First-principles data

We ran r2SCAN meta-GGA on a Zn atom (bonded to 4 O; 2.58 Å from the defect) at interstitial H (charge -1; as a hydroxyl; nearest metals Zn at 2.4 Å, Zn at 2.4 Å, Zn at 2.6 Å, Zn at 2.8 Å and Zn at 2.9 Å) in amorphous In-Zn oxide (In:Zn = 1:5) (remark: not checked against measurements; a learned potential made the glass; it may ionize in a larger cell; metals trap two of the electrons, and in HSE06 such forms are almost never as stable as charge +1; includes a lasting rearrangement of the glass; without the cell's charged background, about 0.2 eV higher per unit of positive charge; with the core hole its sign may differ) and found that its Zn 1s binding energy shift without final-state effects, relative to the Zn average in the defect-free film is 0.20 eV and its initial-state ΔBE(Zn 1s) vs. the same atom without the defect is 0.09 eV.
When the helium–lanthanum neutral-atom pair in isolation (lowest electronic state found, relative to the separate atoms) is calculated with scalar-relativistic r2SCAN (remark: not checked against measurements; r2SCAN's free La atom has a configuration that isn't the lowest in CCSD(T)), the interaction energy at a separation of 0.6 Å is 167.0 eV, the interaction energy at a separation of 0.7 Å is 102.8 eV, the interaction energy at a separation of 0.8 Å is 65.07 eV, the interaction energy at a separation of 0.9 Å is 42.61 eV, the interaction energy at a separation of 1 Å is 28.80 eV and the interaction energy at a separation of 1.1 Å is 19.91 eV.
We ran LDA on r2SCAN+rVV10 geometries on the 180° DW on (10-10) in wurtzite-type SiC (the zigzag inversion boundary IDB*, at +4% biaxial strain across the polar axis) (remark: not checked against measurements) and found that its EDW is 396.5 mJ/m² and its DW migration barrier (whole wall, one step) is 801.0 mJ/m².
We ran DD-PBE0 on interstitial F in amorphous In-Ga-Zn-O with an In:Ga:Zn atomic ratio of 1:1:2 (at a site where it rests at charge -1 as a fluoride ion, with F bonded to Zn at 2.05 Å, In at 2.12 Å, Fermi level at the conduction band minimum, against ½F2) (remark: a learned potential made the glass; not checked against measurements; one site in one model) and found that its defect formation energy E^f[X^q] for q = -1 is -3.59 eV.
We ran r2SCAN+rVV10 on polar orthorhombic HfO2 (space group 29) with a cation-site Sn fraction of 3.12% (stress-free, one quasi-random Hf31SnO64 cell, uniform polarization reversal with the polar and spacer layers swapping roles) (remark: this method missed its lab check; real films switch at far lower fields) and found that its intrinsic coercive field for forward switching, from the steepest slope of the energy path is 15.6 MV/cm and its intrinsic Ec from the steepest slope of the path (backward) is 15.7 MV/cm.
When the gas-phase dissociation PhCF3 → Ph + CF3 (parent molecule: trifluoromethylbenzene) is calculated with PBE0-D3(BJ)//ωB97X-D3(BJ) (remark: not checked against measurements), the 0 K bond dissociation energy is 4.53 eV.
When one Ar atom on free-standing pristine monolayer 1H-MoS2 is calculated with transition-state theory on r2SCAN+rVV10 (remark: not checked against measurements; rough, by a factor of ten or more; no tunnelling), the log10 of the through-sheet barrier-crossing rate (s⁻¹ per pore, from the gas phase at 1 bar, 25 °C) is -220.8, the log10 of the frequency factor in s⁻¹ for passage through a single pore from the gas at 1 bar, 25 °C is 4.9, the log10 of the through-sheet barrier-crossing rate (s⁻¹ per pore, from the gas phase at 1 bar, 400 °C) is -94.8 and the log10 of the frequency factor in s⁻¹ for passage through a single pore from the gas at 1 bar, 400 °C is 5.2.
When gaseous Ga(CH2tBu)Cl2⁺ (doublet, cation of: dichloro(neopentyl)gallium) is calculated with ωB97X-D3(BJ), the charge on the Ga atom from Hirshfeld population analysis (HPA) is 0.59 e, the Hirshfeld charge on the neopentyl ligand is 0.54 e, the Hirshfeld charge per Cl atom is -0.07 e, the Hirshfeld spin on Ga is 0.14, the Hirshfeld spin population on the neopentyl ligand is 0.70 and the Hirshfeld spin density on each chlorine atom is 0.07.
We ran ωB97M-V/C-PCM//B3LYP-D4 on aqueous Si-O bond rupture in the SiF3-OSi(NH2)3 cluster model of Si oxynitride with HF and H3O⁺ as co-reactants (3 further explicit waters, etchant at 1 mol/L, its parts already together, associative path) (remark: this method missed its lab check) and found that its Gibbs free energy of association of the separated reactants into the reactant complex at 25 °C is -30.8 kJ mol⁻¹, its ΔG‡(TS1) vs. separated reactants (Si–F formation + H transfer, 25 °C) is -14.3 kJ mol⁻¹, its G_rel of the 1st intermediate (adduct, T = 25 °C, referenced to separated reactants) is -66.4 kJ mol⁻¹, its Gibbs free energy change ΔG on going from the separated reactants to the second TS (Si–O bond formation) at 25 °C is -44.4 kJ mol⁻¹, its G(INT2, adduct) − G(separated reactants) at 25 °C is -75.3 kJ mol⁻¹ and its Gibbs free energy change for forming the third intermediate (adduct) from the isolated reactants at 25 °C is -37.8 kJ mol⁻¹.
When an unsupported (100) film with a thickness of 2.37 nm, made of cubic Mo (No. 229) (15 atomic layers) is calculated with PBEsol + non-self-consistent spin-orbit coupling on rescaled r2SCAN geometries, the density of states at the Fermi level is 0.655 states/(eV atom).
When the complex formed by a fluorine substitutional on oxygen and a fluorine substitutional on oxygen in α-quartz SiO2 (charge +1, spin 1/2, about C1 symmetry, nucleus: O with 2 Si at 1.59 to 1.63 Å, 1.59 Å from the atom with the most spin, the lower in isotropic coupling's size of 2 such) is calculated with HSE06 hybrid DFT (remark: this charge is never the stable one), the ¹⁷O HFC principal value Aii (lowest in magnitude) is -30.4 MHz, the principal component of A(¹⁷O) with the second-largest magnitude is -31.0 MHz, the ¹⁷O A-tensor eigenvalue of largest magnitude is -54.5 MHz and the A_iso^core(¹⁷O) is 5.62 MHz.
We ran r2SCAN meta-GGA on interstitial H (charge 0; as H on metal; nearest metals Ga at 2.0 Å, Ga at 2.7 Å, Ga at 2.8 Å, Ga at 3.0 Å and Ga at 3.1 Å) in In-Ga-O in the amorphous phase (In:Ga at. ratio 1:2) (remark: not checked against measurements; a learned potential made the glass; this form is never the stable one in HSE06) and found that its rms width of the whole ESR spectrum from In, Ga and H hyperfine coupling is 23.7 mT, its standard deviation of the full EPR spectrum due to In, Ga and H hyperfine splittings excluding the largest-contributing nucleus is 7.5 mT and its spin participation number divided by the number of atoms in the cell (N ≈ 180) is 0.018.